crystal & case & method & remark & energy above the polar orthorhombic phase (Pca2_1) [meV per formula unit] \\
\hline
Al,Ge-codoped t-Hf$_{0.5}$Zr$_{0.5}$O$_2$ (P42/nmc) with 6.25% Al and 3.12% Ge on the cation sublattice and 1.56% of O sites vacant for charge compensation & fully relaxed Zr$_{15}$Hf$_{14}$Al$_2$GeO$_{63}$ supercell, one special quasi-random structure & LDA & the same calculation in r2SCAN+rVV10 missed its lab check; the tetragonal cell is distorted, and is tetragonal only on average & -22.0 \\
antipolar orthorhombic (Pbca) HfO$_2$ with W on 12.5% of the cation sites and charge-compensating vacancies on 6.25% of the cation sites & fully relaxed Hf$_{26}$W$_4$O$_{64}$ supercell, one special quasi-random structure & r²SCAN & not checked against measurements & 13.5 \\
Gd,Sc-codoped m-Hf$_{0.5}$Zr$_{0.5}$O$_2$ (P21/c), 6.25% Gd and 6.25% Sc per cation site, compensating V_O on 3.12% of O sites & fully relaxed Hf$_{14}$Zr$_{14}$Gd$_2$Sc$_2$O$_{62}$ supercell, one special quasi-random structure & LDA & not checked against measurements; the polar phase is strongly distorted & -13.5 \\
antipolar orthorhombic (Pbca) HfO2 with Ce on 12.5% of the cation sites, with the dopants filling adjacent cation planes in turn, normal to the polar phase's a axis & stress-free, Hf28Ce4O64 cell & r²SCAN & not checked against measurements & -10.4 \\
tetragonal (P42/nmc) HfO2 with Y on 12.5% of the cation sites and compensating vacancies on 3.12% of the O sites & stress-free, one quasi-random Hf28Y4O62 cell & HSE06 on r2SCAN+rVV10 geometries & the same calculation in r2SCAN+rVV10 missed its lab check; the tetragonal cell is distorted, and is tetragonal only on average & -7.5 \\
La,Ti-codoped t-HfO$_2$ (P42/nmc) with 12.5% La and 6.25% Ti on the cation sublattice and 3.12% of O sites vacant for charge compensation & fully relaxed Hf$_{26}$La$_4$Ti$_2$O$_{62}$ supercell, one special quasi-random structure & PBEsol & the same calculation in r2SCAN+rVV10 missed its lab check; the polar phase is strongly distorted; the tetragonal cell is distorted, and is tetragonal only on average & -26.1 \\
monoclinic (P21/c) Hf0.5Zr0.5O2 with N on 9.38% of the anion sites and compensating vacancies on 4.69% of the O sites & stress-free, one quasi-random Hf16Zr16O55N6 cell & LDA & not checked against measurements; a more distorted form of the stress-free polar phase is lower & -58.4 \\
t-Hf$_{0.5}$Zr$_{0.5}$O$_2$:Fe (P42/nmc) with 12.5% Fe on the cation sublattice and 3.12% charge-compensating V_O on the O sublattice & fully relaxed Hf$_{14}$Zr$_{14}$Fe$_4$O$_{62}$ supercell, one special quasi-random structure & HSE06 on r2SCAN+rVV10 geometries & the same calculation in r2SCAN+rVV10 missed its lab check; the tetragonal cell is distorted, and is tetragonal only on average & -13.7 \\
Pbcn-phase Hf$_{0.5}$Zr$_{0.5}$O$_2$:Mo (Mo on 12.5% of cation sites) with compensating cation vacancies on 6.25% of cation sites & fully relaxed Zr$_{14}$Hf$_{12}$Mo$_4$O$_{64}$ supercell, one special quasi-random structure & r2SCAN+rVV10 & not checked against measurements & -11.0 \\
antipolar orthorhombic (Pbca) HfO$_2$ doped with 18.8 cat.% Fe, charge-compensated by oxygen vacancies on 4.69% of the O sites & fully relaxed Hf$_{26}$Fe$_6$O$_{61}$ supercell, one special quasi-random structure & PBEsol & not checked against measurements & -9.3 \\
antipolar orthorhombic (Pbca) Hf0.5Zr0.5O2 with Al on 12.5% of the cation sites and compensating vacancies on 3.12% of the O sites & stress-free, one quasi-random Hf14Zr14Al4O62 cell & HSE06 on r2SCAN+rVV10 geometries & not checked against measurements; the polar phase is strongly distorted; a more distorted form of the stress-free polar phase is lower & 8.4 \\
antipolar orthorhombic (Pbca) HfO$_2$ doped with 9.38 cat.% Be, charge-compensated by oxygen vacancies on 4.69% of the O sites & fully relaxed Hf$_{29}$Be$_3$O$_{61}$ supercell, one special quasi-random structure & r²SCAN & not checked against measurements; the polar phase is strongly distorted; a more distorted form of the stress-free polar phase is lower & -10.5 \\
co-substituted orthorhombic HfO$_2$ (space group Pbcn, No. 60) with cation-site occupancies of 6.25% Gd and 3.12% Ti and 1.56% of the O sublattice unoccupied to balance the charge & fully relaxed Hf$_{29}$Gd$_2$TiO$_{63}$ supercell, one special quasi-random structure & PBEsol & not checked against measurements & 77.5 \\
Y/Ge co-doped HfO$_2$ (12.5/6.25 cat.%, antipolar o-phase, Pbca) with 3.12% of its O sites vacant for charge balance & fully relaxed Hf$_{26}$Y$_4$Ge$_2$O$_{62}$ supercell, one special quasi-random structure & r2SCAN+rVV10 & not checked against measurements & -2.7 \\
tetragonal (P42/nmc) Hf0.5Zr0.5O2 with Ga on 3.12% of the cation sites and Ta on 3.12% of the cation sites & stress-free, one quasi-random Hf15Zr15GaTaO64 cell & LDA & the same calculation in r2SCAN+rVV10 missed its lab check & 24.1 \\
P21/c Hf$_{0.5}$Zr$_{0.5}$O$_2$ with 6.25% of the cations replaced by Gd, charge-balanced by O vacancies at 1.56% site concentration & fully relaxed Hf$_{15}$Zr$_{15}$Gd$_2$O$_{63}$ supercell, one special quasi-random structure & LDA & not checked against measurements & -29.6 \\
monoclinic (P21/c) ZrO2 with Si on 6.25% of the cation sites and uncompensated vacancies on 3.12% of the O sites & stress-free, one quasi-random Zr30Si2O62 cell & r²SCAN & not checked against measurements & -36.1 \\
antipolar orthorhombic (Pbca) Hf0.5Zr0.5O2 with Sr on 6.25% of the cation sites and compensating vacancies on 3.12% of the O sites & stress-free, one quasi-random Hf15Zr15Sr2O62 cell & PBEsol & not checked against measurements & -19.0 \\
antipolar orthorhombic (Pbca) Hf$_{0.5}$Zr$_{0.5}$O$_2$ with Nb on 12.5% of the cation sites and charge-compensating vacancies on 3.12% of the cation sites & fully relaxed Zr$_{14}$Hf$_{13}$Nb$_4$O$_{64}$ supercell, one special quasi-random structure & HSE06 on r2SCAN+rVV10 geometries & not checked against measurements & -4.5 \\
La/Nb co-doped tetragonal HfO$_2$ (P42/nmc) with 12.5% La and 12.5% Nb on the cation sites & fully relaxed Hf$_{24}$La$_4$Nb$_4$O$_{64}$ supercell, one special quasi-random structure & r2SCAN+rVV10 & this method missed its lab check & -27.0 \\
antipolar orthorhombic ZrO$_2$ (space group Pbca) in which gadolinium substitutes for 6.25% of the cations and fluorine for 3.12% of the anions & fully relaxed Zr$_{30}$Gd$_2$O$_{62}$F$_2$ supercell, one special quasi-random structure & HSE06 on r2SCAN+rVV10 geometries & not checked against measurements & -3.1 \\
tetragonal (P42/nmc) ZrO2 with Ga on 3.12% of the cation sites and Ta on 3.12% of the cation sites & stress-free, one quasi-random Zr30GaTaO64 cell & HSE06 on r2SCAN+rVV10 geometries & the same calculation in r2SCAN+rVV10 missed its lab check & 16.5 \\
tetragonal (P42/nmc) ZrO2 with Sc on 12.5% of the cation sites and compensating vacancies on 3.12% of the O sites & stress-free, one quasi-random Zr28Sc4O62 cell & r2SCAN+rVV10 & this method missed its lab check; the polar phase is strongly distorted & -13.8 \\
Y/Sc co-doped ZrO$_2$ (6.25/6.25 cat.%, antipolar o-phase, Pbca) with 3.12% of its O sites vacant for charge balance & fully relaxed Zr$_{28}$Y$_2$Sc$_2$O$_{62}$ supercell, one special quasi-random structure & PBEsol & not checked against measurements; a more distorted form of the stress-free polar phase is lower & -4.2 \\